At the r²SCAN level, MnFeCo6 (space group P4/mmm) shows a net magnetic moment of 2.22 μB/atom. According to r²SCAN, Ni3(O2)4 (space group R-3) has a net magnetic moment of 0.11 μB/atom. At the r2SCAN+rVV10 level, GaSe (space group P-6m2) shows a net magnetic moment of 0.00 μB/atom. At the r²SCAN level, RbLiZn2O3 (space group P4_2/mnm) shows a net magnetic moment of 0.00 μB/atom. At the r²SCAN level, ZnSeO3·H2O (space group P2_1/c) shows a net magnetic moment of 0.00 μB/atom. According to r2SCAN+U, MgCrF6 (space group R-3) has a net magnetic moment of 0.25 μB/atom. According to HSE06, B2 samarium monotelluride (remark: 4f moments left out; the magnetic order is undecided) has a net magnetic moment of 0.36 μB/atom. According to r2SCAN+rVV10, Cd2SeS (space group P3m1) has a net magnetic moment of 0.00 μB/atom.